Simulation summary

- monoclinic GaAlTeSe2 (Cc), light: lamp, lifetime: 1, gap: HSE06, bands: semilocal: a photovoltaic cell's simulation (drift-diffusion, with HSE06's gap and AMSET on r2SCAN's bands) light-to-electricity conversion efficiency under the lamp 21.6 %, Voc (lamp illumination) 0.81 V, short-circuit current per unit incident power under lamp illumination 348 mA/W, J–V curve fill factor under lamp irradiation 77 %
- orthorhombic Mg2PdO4 (Imma): a photovoltaic cell's simulation (drift-diffusion, with HSE06's gap and AMSET on r2SCAN's bands) light-to-electricity conversion efficiency under the lamp 0.3 %, J–V curve fill factor under lamp irradiation 73 %, short-circuit current per unit incident power under lamp illumination 4 mA/W, Voc (lamp illumination) 1.16 V